Simulation summary

With PBEsol, we obtain for hafnium on the titanium site (HfTi) in Ti2WRu6Al3 [P-3m1, #164] (substitution level 1/6) a substitutional energy of 0.22 eV. With r2SCAN+rVV10+SOC, we obtain for strontium on the calcium site (SrCa) in CaRh3Sn2 [P6mm, #183] (substitution level 1/6) a near-Fermi-level density of states (DOS, window half-width ≈ 0.4 eV) of 0.484 states/eV per atom. Calculations on zinc on the cobalt site (ZnCo) (next to 11 Co and 1 Cr) in CrCo8 [I4/mmm, #139] (substitution level 1/24) with PBEsol+DMFT yield a largest local d moment surviving at long times in the paramagnet of 1.110 μB and a max. instantaneous d moment of 2.502 μB. Calculations on a neutral O vacancy (site 3 of 5) in Cd5B3O9Cl [Cm] (36-atom cell, from the pure elements) with PBEsol yield an E_f of 4.52 eV.